* Cl-decorated O vacancy near the interface of amorphous SiO2 on amorphous InGaZnO4, 3.3 Å from interface 1 on the amorphous InGaZnO4 side: HISS (remark: one site in one model; includes a wider rearrangement of the stack; a lower structure may be missing; not checked against measurements) dissociation energy for release of a free Cl atom, EF = E_VBM of a-InGaZnO4 -0.89 eV, E_bind of Cl (isolated-atom reference, positive = stable against loss of the atom), EF at mid-gap of amorphous InGaZnO4 0.88 eV